{"formula": "Hf4AuSnN2 (11-20) surface", "sg": "P-6m2", "case": "t_film = 6.5 Å", "xc": "optPBE-vdW", "remark": "doubtful: it includes the strain energy of another functional's geometry", "surface energy [J/m2]": 1.76}
{"formula": "Ru2Co3Ni (11-20) surface", "sg": "P3m1", "case": "t_film = 7.8 Å", "xc": "HSE06", "calculated band gap [eV]": 0.00}
{"formula": "Hf5Se4 (110) surface", "sg": "I4/m", "case": "t_film = 7.3 Å", "xc": "HSE06", "work function [eV]": 3.37}
{"formula": "AgInGeS4", "sg": "I-4", "case": "substitutional Cl on the S site, 1 out of 20", "xc": "PBEsol", "substitution energy [eV]": 0.41}
{"formula": "A15 V3Ge", "sg": "Pm-3n", "case": "substitutional As on the Ge site, 1 out of 8", "xc": "r2SCAN", "density of states within about 0.4 eV of the Fermi level [states/eV per atom]": 1.151}
{"formula": "LaTl2BiSe4", "sg": "P2/m", "case": "neutral Se-on-Bi antisite, 32-atom cell", "xc": "HSE06", "calculated gap between filled and empty levels [eV]": 0.000}
{"formula": "Ba2Ag2SeTeF2", "sg": "P4mm", "case": "Br substituting for Se, 1 in 4", "xc": "r2SCAN", "mean distance from the doped site to its 4 nearest neighbours [Å]": 3.494, "change in volume per atom [%]": 3.715}
{"formula": "Ti5Ru4Rh (110) surface", "sg": "P4/mmm", "case": "t_film = 8.6 Å", "xc": "HSE12", "work function [eV]": 4.64}
{"formula": "Zr2Ni2Sb (100) surface", "sg": "P4/mbm", "case": "t_film = 10.2 Å", "xc": "AM05", "remark": "doubtful: it includes the strain energy of another functional's geometry", "surface energy [J/m2]": 1.96}
{"formula": "Ti4MoIr3 (100) surface", "sg": "I4/mmm", "case": "t_film = 4.4 Å", "xc": "r2SCAN+SOC", "calculated band gap [eV]": 0.00}
{"formula": "Ti2NbIn", "sg": "P4/mmm", "case": "neutral missing Ti atom, supercell size: 32 atoms", "xc": "r2SCAN", "density of states within about 0.4 eV of the Fermi level [states/eV per atom]": 1.031}
{"formula": "Sc3In2AlN6", "sg": "P-3m1", "case": "C substituting for N (site 3 of 3), 1 in 18", "xc": "r2SCAN", "substitution energy [eV]": 3.86}
{"formula": "SrCu3Ge2", "sg": "P63/mmc", "case": "substitutional Ni on the Cu site (7-fold site), 1 out of 18", "xc": "HSE06", "density of states within about 0.4 eV of the Fermi level [states/eV per atom]": 0.336}
{"formula": "Rb2PdCl3I", "sg": "Amm2", "xc": "HSE06", "calculated band gap [eV]": 2.42}
{"formula": "Y2ScAu (100) surface", "sg": "Imm2", "case": "t_film = 5.4 Å", "xc": "PBEsol", "density of states within about 0.2 eV of the Fermi level [states/eV per atom]": 1.314}
{"formula": "Zn3CoTe4O12", "sg": "P-1", "xc": "PBEsol", "shear modulus (Hill average) [GPa]": 50.43, "Young's modulus (Hill average) [GPa]": 130.9, "highest zone-centre vibration of the computed cell [cm⁻¹]": 656.9, "largest spin moment on one atom [μB]": 2.481, "energy of mixing from CoTeO3 and ZnTeO3 in the Pnma structure [meV/atom]": 1.576, "Poisson's ratio (Hill average)": 0.298}